According to HSE06, the (110) surface of ZrRuSb [F-43m] (11.1 Å film) has a density of electronic states g(E) within roughly 0.2 eV on either side of the Fermi level of 0.582 states/eV per atom. According to HSE06, Ba₅Zn₄Ga [P4/mmm, #123] has a density of electronic states g(E) within roughly 0.2 eV on either side of the Fermi level of 0.591 states/eV per atom. At the PBEsol level, ScHfRuCo [F-43m] shows a density of electronic states g(E) within roughly 0.2 eV on either side of the Fermi level of 0.422 states/eV per atom, an average vF of 3.809 10⁵ m/s, a G_VRH of 77.48 GPa, a polycrystalline Young's modulus (Hill) of 202.1 GPa, an elastic stiffness coefficient c11 of 294.8 GPa and an elastic stiffness coefficient c12 of 110.8 GPa. At the r2SCAN+rVV10 level, a sheet of Ca2FeO3Br [P4/nmm] (2 layers) (remark: not the ground state) shows a density of electronic states g(E) within roughly 0.2 eV on either side of the Fermi level of 0.085 states/eV per atom, a spin polarization near the Fermi level of -24.85 % and a max. atomic spin moment ms of 3.754 μ_B. According to r2SCAN, the (100) surface plane of Sc₂Zn [I4/mmm, #139] (t_film = 9.8 Å) has a density of electronic states g(E) within roughly 0.2 eV on either side of the Fermi level of 1.239 states/eV per atom. At the LDA level, TiVGe [I4/mmm, #139] shows a density of electronic states g(E) within roughly 0.2 eV on either side of the Fermi level of 0.602 states/eV per atom. At the PBEsol level, a slab cut parallel to the (11-20) plane of Ni₂AgIn₂ (t ≈ 9 Å, outermost Ag atoms replaced with Co) shows a density of electronic states g(E) within roughly 0.2 eV on either side of the Fermi level of 0.853 states/eV per atom, a spin polarization near the Fermi level of -37.70 % and a max. atomic spin moment ms of 1.557 μ_B. According to r2SCAN-L, Pd3Zn2Al2 [R-3m] has a density of electronic states g(E) within roughly 0.2 eV on either side of the Fermi level of 0.260 states/eV per atom. At the HSE06 level, Hf₄Fe [I4/m, #87] shows a density of electronic states g(E) within roughly 0.2 eV on either side of the Fermi level of 0.794 states/eV per atom and a max. atomic spin moment ms of 1.767 μ_B. According to PBEsol, the (11-20) surface of Hf2TiVN4 [R-3m] (6.2 Å film) has a density of electronic states g(E) within roughly 0.2 eV on either side of the Fermi level of 0.605 states/eV per atom. At the LDA level, Ir₃Zn₇ [C2/m, #12] shows a density of electronic states g(E) within roughly 0.2 eV on either side of the Fermi level of 0.283 states/eV per atom. According to HSE06, the (100) surface plane of CaPtAuAl₂ [P4/nmm, #129] (t_film = 4.3 Å) (remark: doubtful) has a density of electronic states g(E) within roughly 0.2 eV on either side of the Fermi level of 0.429 states/eV per atom. At the PBEsol level, a slab cut parallel to the (001) plane of Fe₂PdNi₆ (~7 Å thick, indexed on the ordered crystal's axes) shows a density of electronic states g(E) within roughly 0.2 eV on either side of the Fermi level of 1.354 states/eV per atom, a spin polarization near the Fermi level of -72.60 % and a max. atomic spin moment ms of 2.849 μ_B. According to PBEsol, the (11-20) surface plane of Mn₂AuC [R-3m, #166] (t_film = 8.6 Å) has a density of electronic states g(E) within roughly 0.2 eV on either side of the Fermi level of 0.628 states/eV per atom, a spin polarization near the Fermi level of -26.29 % and a max. atomic spin moment ms of 2.607 μ_B. According to r2SCAN, the (10-10) surface plane of La₂PdAl₆ [P-3m1, #164] (t_film = 5.2 Å) (remark: doubtful) has a density of electronic states g(E) within roughly 0.2 eV on either side of the Fermi level of 0.513 states/eV per atom. At the TASK level, the (100) surface plane of MgLaPdSi₂ [I-4m2, #119] (t_film = 10.4 Å) shows a density of electronic states g(E) within roughly 0.2 eV on either side of the Fermi level of 0.315 states/eV per atom. According to r2SCAN, the (10-10) surface plane of Ti₂Al [P6₃/mmc, #194] (t_film = 15.6 Å) has a density of electronic states g(E) within roughly 0.2 eV on either side of the Fermi level of 1.285 states/eV per atom. According to r2SCAN+SOC, the (101) surface of TaAl [I41/amd] (10.7 Å film) has a density of electronic states g(E) within roughly 0.2 eV on either side of the Fermi level of 0.613 states/eV per atom. According to PBEsol, the (010) surface plane of TiMo₃ [Immm, #71] (t_film = 8.8 Å) has a density of electronic states g(E) within roughly 0.2 eV on either side of the Fermi level of 1.007 states/eV per atom. At the HSE06 level, ErCu₂Si₂ [I4/mmm, #139] shows a density of electronic states g(E) within roughly 0.2 eV on either side of the Fermi level of 0.925 states/eV per atom, a spin polarization near the Fermi level of -76.40 % and a max. atomic spin moment ms of 2.545 μ_B. According to PBEsol, the (110) surface of Zr3InC [C2/m] (8.4 Å film) has a density of electronic states g(E) within roughly 0.2 eV on either side of the Fermi level of 0.831 states/eV per atom. At the r2SCAN level, the (11-20) surface of HfTiV2N4 [R3m] (7.5 Å film) shows a density of electronic states g(E) within roughly 0.2 eV on either side of the Fermi level of 0.486 states/eV per atom. According to PBEsol, a slab cut parallel to the (111) plane of ordered W₀.₅Mo₀.₅ (t ≈ 7 Å, outermost W atoms replaced with Nb) has a density of electronic states g(E) within roughly 0.2 eV on either side of the Fermi level of 0.800 states/eV per atom. At the LDA level, NbMoN2 [P63/mmc] shows a density of electronic states g(E) within roughly 0.2 eV on either side of the Fermi level of 0.293 states/eV per atom.